Simulation summary

Compound & Space group & Case & Theory & Remark & Result \\
\hline
monoclinic Y3Sc3C2 & C2, monoclinic & - & TM & - & density of states within about 0.2 eV of the Fermi level 1.171 states/eV per atom \\
RuPdP & F-43m & - & AM05 & - & density of states within about 0.2 eV of the Fermi level 0.384 states/eV per atom; mean Fermi velocity 7.324 10⁵ m/s \\
orthorhombic NiCu2 & Cmmm, orthorhombic & - & PBEsol & - & density of states within about 0.2 eV of the Fermi level 0.666 states/eV per atom \\
tetragonal CaAuGa6 & P4/mmm, tetragonal & - & MS-PBEl & doubtful: the k-mesh, or the interpolation on it, may be too coarse & density of states within about 0.2 eV of the Fermi level 0.284 states/eV per atom \\
Mn2NiZn3 & P4/mmm & - & PBEsol+SOC & - & density of states within about 0.2 eV of the Fermi level 0.658 states/eV per atom; largest spin moment on one atom 2.800 μB; largest orbital moment on one atom, in size 0.014 μB \\
TiNi5 & Cmmm & +1.5% biaxial strain in the (001) plane & r2SCAN & - & density of states within about 0.2 eV of the Fermi level 1.051 states/eV per atom; energy relative to the unstrained cell 3.642 meV/atom; mean in-plane stress, positive in tension 3.436 GPa \\
hexagonal Sc2AsTe & P63/mmc, hexagonal & - & WC & - & density of states within about 0.2 eV of the Fermi level 0.527 states/eV per atom \\
CuSb & P21/m & - & rMS-RPBEl & - & density of states within about 0.2 eV of the Fermi level 0.406 states/eV per atom; mean Fermi velocity 9.723 10⁵ m/s \\
Sc4Pt3Zn & P4/mmm & -1.6% biaxial strain in the (001) plane & SG4 & - & density of states within about 0.2 eV of the Fermi level 0.640 states/eV per atom; mean in-plane stress, positive in tension -3.142 GPa \\
tetragonal Hf2Si & I4/mcm, tetragonal & -3% uniaxial strain parallel to [100] & WC & - & density of states within about 0.2 eV of the Fermi level 0.427 states/eV per atom \\
ScCu3O6 & Cmmm & -1.5% uniaxial strain along [010] & optB88-vdW & - & density of states within about 0.2 eV of the Fermi level 0.673 states/eV per atom \\
cubic W3Au & Pm-3n, cubic & +1.6% strain along [111], no Poisson relaxation & r2SCAN+SOC & doubtful & density of states within about 0.2 eV of the Fermi level 0.664 states/eV per atom \\